Simulation summary

r²SCAN+rVV10 predicts that a free-standing (101) film of 8 cation layers cut from polar orthorhombic (Pca21) HfO2 (polar axis c, with 1 × (O replaced by NH) on each face per 36 Å² cell) (remark: not checked against measurements; it may have no barrier to the lower form; sensitive to the arrangement of H; only metastable) has a vacuum level (VL) offset of the +P face with respect to the −P face of -1.87 eV and an ionisation potential shift relative to the clean slab (measured from the bulk valence band maximum, averaged over the two faces) of -0.51 eV.
DD-r²SCAN gives substitutional Ir on the Si site in beta-silicon nitride (total magnetic moment 1 μB for q = -4 and 0 μB for q = -5) (remark: an unsure charge correction) an E(−4/−5) - E_VBM of 6.11 eV and an E_CBM - E(−4/−5) of 0.84 eV.
r²SCAN + transition-state theory with a kT/h prefactor gives oxygen vacancy near the a-Al2O3/a-InGa3Zn2O8 interface (1.1 Å into the amorphous InGa3Zn2O8 from interface 1, total charge +1, reaction: H in the O vacancy → the vacancy + H on a nearby anion) (remark: one path at one site in one model; not checked against measurements) a log10 of the zero-point-energy-corrected forward reaction frequency in Hz (s⁻¹) at 125 °C of -2.7, a log10 of the zero-point-energy-corrected forward reaction frequency in Hz (s⁻¹) at 400 °C of 3.9, a log10(k_reverse [s⁻¹]) at 125 °C, incl. ZPE of 6.4 and a log10(k_reverse [s⁻¹]) at 400 °C, incl. ZPE of 9.3.
DFT (r2SCAN) gives a Zn atom (bonded to 4 O; 2.75 Å from the defect) at an O vacancy holding two H (charge +2; as one H on metal and a hydroxyl; the missing O was bonded to 3 In and 1 Zn; nearest metals Zn at 2.1 Å, In at 2.1 Å, In at 2.2 Å, In at 2.7 Å and Zn at 2.8 Å) in amorphous indium zinc oxide with an atomic In:Zn ratio of 1:3 (remark: not checked against measurements; a learned potential made the glass; without the cell's charged background, about 0.2 eV higher per unit of positive charge; with the core hole its sign may differ) a Zn 1s BE shift (initial state only) vs. mean Zn BE of the defect-free film of 0.10 eV and a ΔEB(Zn 1s, initial state) with respect to the same site in the defect-free cell of -0.04 eV.
LAK + Landauer transport predicts that O at an interstitial site of the asymmetric 31° (-5 -3 4)/(-3 2 1) grain boundary in θ-CuAl2 (site ranked 63 of 88 by stability with a machine-learned interatomic potential (1 = most stable), 0.91 solute atoms/nm²) (remark: the same calculation in r2SCAN missed its lab check on pure metals' clean boundaries) has a ΔRA relative to the clean boundary of 0.116 fΩ m², a Sharvin-corrected specific resistance of 1.15 fΩ m², an average electron reflection coefficient, incident from the (-5 -3 4) grain of 52.4 %, an average electron reflection coefficient, incident from the (-3 2 1) grain of 50.9 % and a Landauer–Büttiker conductance per unit area of 0.4492 ×10¹⁵ S/m².
r²SCAN+rVV10 gives an unsupported 8-cation-layer ZrO2 (-101) slab cleaved from the monoclinic P21/c phase (each face losing 1 O per 35 Å² and gaining 2 F for every O lost) (remark: not checked against measurements) an effective coordination number (ECoN) of cation layer 1, counted from the surface (average of the two surfaces) of 5.6, an effective coordination number (ECoN) of cation layer 2, counted from the surface (average of the two surfaces) of 6.7, an effective coordination number (ECoN) of cation layer 3, counted from the surface (average of the two surfaces) of 6.7 and an effective coordination number (ECoN) of cation layer 4, counted from the surface (average of the two surfaces) of 6.7.
r²SCAN+rVV10//rev-vdW-DF2 predicts that C2H2 adsorbed on Si-terminated TaSi2(10-12) (remark: the same calculation in rev-vdW-DF2 missed its lab check) has an E_ads (negative if bound) of -2.85 eV and a formation energy relative to CH4(g) and H2(g) of 2.06 eV.
DFT (r2SCAN) predicts that substitutional Si on the Ta site in amorphous Ta75Si25 (mean value over the sites sampled) (remark: a learned potential made the glass) has a Bader charge on the Si atom of -0.80 e, a V_Bader(Si) of 16.6 Å3, an on-site magnetic moment of Si of 0.0 Bohr magnetons and a first-neighbour distance of the Si atom of 2.47 Å.
rev-vdW-DF2 gives Ti(OiPr)4 adsorbed on bare cubic TaN(100), distorted (coverage 0.65 per nm², intact) (remark: the thin slab distorts; the surface is metastable, as it has a lower form) a shortest Ti(adsorbate)-N(surface) bond length of 2.00 Å.
r²SCAN+rVV10 predicts that a short-circuited Al(111)/wurtzite Zn0.67Mg0.33O(0001)/Al(111) capacitor (8 cation planes thick, ordered alloy with zigzag chains of the rarer cation, fcc Al strained to fit the film, single domain) (remark: not checked against measurements; an electrode reconstructed; an interface reacted; carriers spilled into the film in r2SCAN+rVV10, so barriers and fields reflect a pinned band edge, not the interface) has a normalized out-of-plane polarization P/P_bulk in the middle of the film of 100 %.
hybrid DFT (HSE06) gives oxygen vacancy near the a-Al2O3/a-InGaZn4O7 interface (at a depth of 5.0 Å in amorphous InGaZn4O7 from interface 2, with 1 Ga, 3 In and 1 Zn nearest neighbors, EF = E_VBM of a-InGaZn4O7, relative to molecular O2) (remark: one site in one model; not converged with the cell's size; a lower structure may be missing; not checked against measurements) a formation energy, charge state +2 of -1.66 eV.
transition-state theory on optB88-vdW//r²SCAN+rVV10 gives the reaction MoCl5 → MoCl4* + Cl* at a full inhibitor layer of butanethiol (bound by BuSH + OH* → C4H9S* + H2O; 2.7 per nm²) on a-TiO2 slab with 4.1 surface OH per nm² (10 Pa gas pressure, 1.46 nm² cell) (remark: not checked against measurements; from a constrained structure, not a true saddle; one patch of a glass that a learned potential made; with estimated vibrations) a common logarithm of the forward reaction rate coefficient (per second, from the adsorbed state) at 400 °C of 4.7.
ωB97M-V//ωB97X-D3(BJ) predicts that gaseous HfCp2(OH) (name: bis(cyclopentadienyl)(hydroxo)hafnium) (remark: not checked against measurements) has an ionisation energy (vertical) of 5.53 eV and an IP_ad of 5.46 eV.
r²SCAN+rVV10 gives EtCOOH adsorbed on α-cristobalite SiO2(101) with 2.4 OSiMe3 and 2.4 OH per nm² (intact molecule, surface coverage 0.61 nm^-2) (remark: distant slab atoms move, so it may depend on the cell's size; one of several forms of this termination; at best metastable, as a reacted form is lower in r2SCAN+rVV10) a surface preparation energy (distortion to the adsorption geometry) of 0.22 eV, a deformation energy of the adsorbate of 0.04 eV, an interaction energy of the deformed adsorbate and surface of -1.12 eV and a non-local dispersion part of the adsorption energy of -0.35 eV.
PBEsol ΔSCF on r²SCAN+rVV10 geometries predicts that a Zr atom (bonded to 3 N and 5 C, and to N of the surface) of intact adsorbed ZrCp(NMe2)3 on clean (100) surface of TiN (adsorbate coverage of 0.86 per nm²) (remark: its lab check passed, but had no case like this; its calibration, in a metal, may not carry over; less sure for a transition metal in a compound) has an EB(Zr 3d5/2) (EF = 0, calibrated to one experimental line) of 180.67 eV.
r²SCAN+rVV10//rev-vdW-DF2 predicts that the reaction SiHI* → SiH* + I* on Si-terminated ZrSi2(021) (axes c < a < b) (remark: not checked against measurements) has a reaction energy relative to isolated adsorbed species, without coadsorbate interactions of -1.05 eV.
HSE06 + Boltzmann transport with a constant mean free path gives the Zr-Ni-Zn compound ZrNi4Zn [No. 216] (DFT-r2SCAN optimised crystal structure) (remark: not checked against measurements) a transverse orbital magnetoresistance Δρ/ρ at Bλ = 100 T nm (averaged over three axes) of 2.4 %, a transverse orbital magnetoresistance Δρ/ρ at Bλ = 1000 T nm (averaged over three axes) of 75 %, an orbital Δρ/ρ (B ∥ I, three-axis average, Bℓ = 100 T nm) of 1.2 % and an orbital Δρ/ρ (B ∥ I, three-axis average, Bℓ = 1000 T nm) of 24 %.
LAK on r²SCAN geometries gives an O atom (bonded to 3 In and 1 Zn; 2.66 Å from the defect) at an O vacancy (charge 0; the missing O was bonded to 3 In and 1 Zn; nearest metals In at 1.7 Å, Zn at 2.0 Å, In at 2.5 Å, In at 2.9 Å and In at 2.9 Å) in amorphous InGaZnO4 of low density (5.53 g/cm³) (remark: such values missed their lab check; a learned potential made the glass) a nuclear quadrupole coupling constant C_Q of ¹⁷O of -3.17 MHz.
DFT (r2SCAN) gives an O atom (bonded to 4 In; 2.80 Å from the defect) at an O vacancy holding two H (charge 0; as two H on metals; the missing O was bonded to 4 In; nearest metals In at 2.1 Å, In at 2.4 Å, In at 2.7 Å, In at 2.8 Å and In at 3.5 Å) in amorphous In2O3 (remark: such values missed their lab check; a learned potential made the glass; includes a lasting rearrangement of the glass) a nuclear quadrupole coupling constant C_Q of ¹⁷O of -2.39 MHz and an EFG tensor asymmetry of 0.52.
hybrid DFT (HSE06) predicts that a stack of GeO2 on Ge(001) (model 2) (interface-1) (remark: one small model of the interface; this method missed its lab check) has a VBM difference, Ge minus amorphous GeO2 of 3.23 eV and a conduction band offset, EC(a-GeO2) − EC(Ge) of 1.29 eV.
r²SCAN+rVV10 gives a single Mo adatom on a 1-ML pseudomorphic Mo film on Ru(0001) (remark: the added element's arrangement is assumed) a distance to the closest Mo atom at the transition state for the easiest surface hop of 2.38 Å, a transition-state height above the clean surface's topmost atom, for the lowest-barrier hop of 1.80 Å, a Bader charge at the saddle point of the lowest-barrier hop of -0.04 e and a size of the adatom's Hirshfeld spin moment at the activated state of the easiest hop of 0.00 Bohr magnetons.
PBE0-D3(BJ) predicts that the gas-phase reaction AuMe3(NH3) → AuMe3 + NH3 has a R(Au-N_LG) in the reactant, LG = leaving group of 2.175 Å, a total bond order to the leaving ligand (Wiberg-Mayer analysis) of 0.25, an inverse compliance constant of the breaking bond of 130 N/m, a q_Bader(leaving ligand) in the reactant of 0.20 e and a De to unrelaxed fragments of 130 kJ mol⁻¹.
HISS gives an N vacancy near the Si3N4/GaN interface, polar faces of GaN (1.4 Å into the GaN from interface 1, the Ga face, (0001), of GaN against Si3N4, total charge +2, reaction: H in the N vacancy → the vacancy + H on a nearby anion) (remark: one path at one site in one model; not checked against measurements) a forward barrier height of 2.61 eV, an activation energy of the reverse reaction of 1.59 eV and a ΔE_rxn of 1.03 eV.
r²SCAN+rVV10 predicts that polar orthorhombic (Pca21) Hf0.5Zr0.5O2 with Al on 12.5% of the cation sites, Ge on 6.25% of the cation sites and compensating vacancies on 3.12% of the O sites (stress-free, one quasi-random Hf13Zr13Al4Ge2O62 cell, uniform polarization reversal with the polar and spacer layers swapping roles) (remark: this method missed its lab check; the polar phase is strongly distorted; another path to the same state is lower; real films switch at far lower fields) has an Ec (intrinsic, max. path slope, forward) of 8.1 MV/cm and an intrinsic switching field from the maximum slope of the energy path, backward of 8.7 MV/cm.